{"formula": "orthorhombic nickel monogermanide", "sg": "Pnma", "xc": "r2SCAN-L", "E_form [eV per atom]": -0.24}
{"formula": "wurtzite-derived orthorhombic zinc tin nitride", "sg": "Pna2_1", "xc": "HSE06", "computed VBM–CBM gap [eV]": 1.35}
{"formula": "W4BeB4 (111)", "sg": "Cmcm", "xc": "r2SCAN", "surface energy per unit area [J/m²]": 2.42}
{"formula": "MgZn3TeS3", "sg": "Cmc21", "xc": "r2SCAN+rVV10", "calculated density [g/cc]": 4.15, "energy relative to the most stable decomposition products [meV/atom]": 44, "cohesive energy [eV per atom]": 3.33}
{"formula": "IrPtSn4", "sg": "P4/mmm", "xc": "r2SCAN", "volume per atom [A^3/atom]": 22.0}
{"formula": "Fe4Co5", "sg": "I4/mmm", "xc": "r2SCAN", "modulus of rigidity [GPa]": 111, "modulus of elasticity [GPa]": 281}
{"formula": "BiTeSe", "sg": "P-1", "xc": "r2SCAN+rVV10", "calculated density [g/cc]": 7.09, "cohesive energy [eV per atom]": 2.86}
{"formula": "Pd3Se (112)", "sg": "Cmcm", "xc": "r2SCAN", "remark": "on (112), next to Pd", "DFT-r2SCAN reaction barrier for CH4 dissociation starting from the free molecule and clean surface [eV]": 0.73, "r2SCAN CH4* dissociation barrier [eV]": 0.94, "CH4 dissociation TS energy (r2SCAN) [eV]": 0.73, "adsorption energy ΔE_ads of CH4 dissociated into neighboring fragments, calculated with r2SCAN [eV]": 0.49}
{"formula": "Ni2TaAl", "sg": "Fm-3m", "case": "(211) surface, no spin", "xc": "r2SCAN", "WF [eV]": 4.23}
{"formula": "NbNiB (150)", "sg": "Cmcm", "case": "NSP calculation", "xc": "r2SCAN", "surface energy per unit area [J/m²]": 2.93}
{"formula": "BaLa2O4 (311)", "sg": "Fd-3m", "xc": "r2SCAN", "ionization potential (IP) [eV]": 3.42}
{"formula": "Ti11VSi6", "sg": "P-31m", "xc": "r2SCAN", "remark": "the magnetic order is undecided", "largest atomic magnetic moment [Bohr magnetons]": 0.79, "volume magnetization μ0M [T]": 0.03, "spin polarization ratio at the Fermi energy (absolute value) [%]": 15, "E(lowest non-FM order) − E(FM) [meV per magnetic atom]": 2}
{"formula": "TlAg47S24 (101)", "sg": "Pm", "case": "terminated at a different atomic plane", "xc": "r2SCAN", "surface energy per unit area [J/m²]": 0.26}
{"formula": "potassium trithioantimonate(III)", "sg": "P2_13", "xc": "HSE06", "computed VBM–CBM gap [eV]": 3.55}
{"formula": "RaCd2As2", "sg": "P-3m1", "xc": "HSE06", "computed VBM–CBM gap [eV]": 0.71}
{"formula": "NaSr5Zn6O12", "sg": "P2_1", "xc": "r2SCAN", "volume per atom [A^3/atom]": 13.5}
{"formula": "Ba4Mn4CrO4(SO4)7", "sg": "P3", "xc": "r2SCAN+U", "calculated density [g/cc]": 3.67, "energy relative to the most stable decomposition products [meV/atom]": 33}
{"formula": "Cs2NaBiCl6", "sg": "Fm-3m", "case": "(110) surface, another cut", "xc": "r2SCAN+rVV10", "remark": "may be polar", "surface energy per unit area [J/m²]": 0.79}
{"formula": "LiMg3AlTeSe4", "sg": "R-3m", "xc": "r2SCAN+rVV10", "calculated density [g/cc]": 4.04, "energy relative to the most stable decomposition products [meV/atom]": 64, "cohesive energy [eV per atom]": 3.65}
{"formula": "CeTh3O8", "sg": "I-43m", "xc": "r2SCAN", "magnetic moment per atom [μB per atom]": 0.00}
{"formula": "K4Nb20WO55", "sg": "P4/m", "xc": "HSE06", "computed VBM–CBM gap [eV]": 2.64}
{"formula": "CaCd(AsO4)(OH)", "sg": "C2/c", "xc": "r2SCAN", "volume per atom [A^3/atom]": 13.5}
{"formula": "Zr35TaReAl17C18", "sg": "P3m1", "xc": "r2SCAN", "E_form [eV per atom]": -0.71}
{"formula": "Li3IrPt4", "sg": "P3m1", "xc": "r2SCAN+rVV10", "E_form [eV per atom]": -0.33}